DFT results

ruthenium thermal ALD on Ru(0001), precursor RuH2(PF3)4, second reactant O2, third reactant H2, doses: 10 Pa for 2 s then 100 Pa for 10 s then 100 Pa for 10 s, with 5 s purges | a mean-field microkinetic model on optB88-vdW//rev-vdW-DF2 (worse than guessing on published processes) (remark: this model missed its lab check; unlimited, CVD-like growth from an endless supply of gas) | net Ru growth per cycle at 200 °C 0.22 atoms/nm² | net Ru growth per cycle at 300 °C 0.47 atoms/nm²